r²SCAN predicts that 193Ir Mössbauer spectroscopy of IrMn3Ta2 [R-3m, No. 166] has an Ir Mössbauer isomer shift with respect to iridium metal of 1.74 mm/s.
r²SCAN gives 193Ir Mössbauer spectroscopy of Ir2VMg [P4/mmm, No. 123] an Ir Mössbauer isomer shift with respect to iridium metal of 0.89 mm/s.
r2SCAN+rVV10 gives 193Ir Mössbauer spectroscopy of IrCoSr2 [R3m, No. 160] an Ir Mössbauer isomer shift with respect to iridium metal of 2.39 mm/s.
r²SCAN gives 193Ir Mössbauer spectroscopy of Pd3IrBa2Sb4 [P-4m2, No. 115] an Ir Mössbauer isomer shift with respect to iridium metal of -0.70 mm/s.
r²SCAN gives the 193Ir Mössbauer spectrum of La2Ni3IrGe4 [P4mm] an Ir Mössbauer isomer shift with respect to iridium metal of 0.56 mm/s.
r2SCAN+rVV10 predicts that 193Ir Mössbauer spectroscopy of AlIrSr2 [R3m, No. 160] has an Ir Mössbauer isomer shift with respect to iridium metal of 1.66 mm/s.
r²SCAN predicts that 193Ir Mössbauer spectroscopy of In5IrNa [P4/mmm, No. 123] has an Ir Mössbauer isomer shift with respect to iridium metal of -0.41 mm/s.
r²SCAN gives 193Ir Mössbauer spectroscopy of Be2Ir [Cmcm, No. 63] an Ir Mössbauer isomer shift with respect to iridium metal of 0.45 mm/s.
r²SCAN predicts that 193Ir Mössbauer spectroscopy of CuIrY [Imma, No. 74] has an Ir Mössbauer isomer shift with respect to iridium metal of 0.92 mm/s.
r²SCAN predicts that 193Ir Mössbauer spectroscopy of Sn4IrRhSr2 [Amm2, No. 38] has an Ir Mössbauer isomer shift with respect to iridium metal of -0.25 mm/s.
r²SCAN predicts that 193Ir Mössbauer spectroscopy of In3IrSr [Imma, No. 74] has an Ir Mössbauer isomer shift with respect to iridium metal of -0.54 mm/s.
r²SCAN gives 193Ir Mössbauer spectroscopy of Ga2ZnCuIr2Zr3 [Amm2, No. 38] an Ir Mössbauer isomer shift with respect to iridium metal of 1.56 mm/s.
r²SCAN gives 193Ir Mössbauer spectroscopy of IrSc2YO8 [Cmmm, No. 65] an Ir Mössbauer isomer shift with respect to iridium metal of 1.40 mm/s.
r2SCAN+rVV10 predicts that 193Ir Mössbauer spectroscopy of IrBa2NSe [P4/mmm, No. 123] has an Ir Mössbauer isomer shift with respect to iridium metal of 2.09 mm/s.
r²SCAN predicts that 193Ir Mössbauer spectroscopy of Cu3IrY4 [Pmm2, No. 25] has an Ir Mössbauer isomer shift with respect to iridium metal of 2.20 mm/s.
r2SCAN+rVV10 gives 193Ir Mössbauer spectroscopy of AgIrBa2N [P4/mmm, No. 123] an Ir Mössbauer isomer shift with respect to iridium metal of 1.72 mm/s.
r²SCAN predicts that 193Ir Mössbauer spectroscopy of IrNb2Ta [P4_2/mmc, No. 131] has an Ir Mössbauer isomer shift with respect to iridium metal of 1.56 mm/s.
r²SCAN predicts that 193Ir Mössbauer spectroscopy of GaCrIr2 [I4/mmm, No. 139] has an Ir Mössbauer isomer shift with respect to iridium metal of -0.06 mm/s.
r²SCAN gives the 193Ir Mössbauer spectrum of VIrP [Pnma] an Ir Mössbauer isomer shift with respect to iridium metal of -0.29 mm/s.
r²SCAN gives 193Ir Mössbauer spectroscopy of BiIrSb [P2_1/c, No. 14] an Ir Mössbauer isomer shift with respect to iridium metal of -0.61 mm/s.
r²SCAN predicts that the 193Ir Mössbauer spectrum of Sc3Ir2 [P-3m1] has an Ir Mössbauer isomer shift with respect to iridium metal of 2.31 mm/s.
r²SCAN predicts that 193Ir Mössbauer spectroscopy of Ir2NbZrSr [I-4m2, No. 119] has an Ir Mössbauer isomer shift with respect to iridium metal of 2.77 mm/s.
r²SCAN predicts that 193Ir Mössbauer spectroscopy of Pt2IrFe2 [Immm, No. 71] has an Ir Mössbauer isomer shift with respect to iridium metal of 0.31 mm/s.
r²SCAN gives the 193Ir Mössbauer spectrum of LaIrAuSn2 [P21/m] an Ir Mössbauer isomer shift with respect to iridium metal of 0.10 mm/s.
r²SCAN gives 193Ir Mössbauer spectroscopy of IrSrAs [I4_1md, No. 109] an Ir Mössbauer isomer shift with respect to iridium metal of 0.36 mm/s.
r²SCAN predicts that 193Ir Mössbauer spectroscopy of ZnAuIrNb [P4mm, No. 99] has an Ir Mössbauer isomer shift with respect to iridium metal of 0.45 mm/s.
r²SCAN predicts that 193Ir Mössbauer spectroscopy of Al3Ir2NiTi2Hf [Amm2, No. 38] has an Ir Mössbauer isomer shift with respect to iridium metal of 1.47 mm/s.
r²SCAN predicts that 193Ir Mössbauer spectroscopy of Sn4IrRuMg2 [Amm2, No. 38] has an Ir Mössbauer isomer shift with respect to iridium metal of -0.22 mm/s.
r²SCAN gives 193Ir Mössbauer spectroscopy of Al4IrRh2La [R-3m, No. 166] an Ir Mössbauer isomer shift with respect to iridium metal of -0.27 mm/s.
r²SCAN gives 193Ir Mössbauer spectroscopy of InIr2Si [P2/m, No. 10] an Ir Mössbauer isomer shift with respect to iridium metal of -0.76 mm/s.
r²SCAN predicts that 193Ir Mössbauer spectroscopy of IrLaF6 [Fm-3m, No. 225] has an Ir Mössbauer isomer shift with respect to iridium metal of -3.25 mm/s and an Ir quadrupole splitting of 0.00 mm/s.
r²SCAN predicts that 193Ir Mössbauer spectroscopy of PtIrMnTa [Pmmm, No. 47] has an Ir Mössbauer isomer shift with respect to iridium metal of 0.62 mm/s.